BEEF-vdW predicts that CaMgAu<sub>2</sub>Ga (I-4m2) has a lowest optical phonon at the zone centre (negative if imaginary) of 49.04 cm⁻¹.

optB88-vdW gives Sn3GeO8 (Immm) an energy of mixing from GeO2 and SnO2 in the P42/mnm structure of 31.32 meV/atom.

HSEsol predicts that Nb<sub>3</sub>Pd<sub>2</sub> (I4/mmm) has a density of states within about 0.2 eV of the Fermi level of 0.595 states/eV per atom.

MACE-MPA-0 (machine-learned potential) predicts that ScTiFeRe3 (R3m) has a transverse speed of sound in a polycrystal of 2.651 km/s and an elastic Debye temperature of 350.2 K.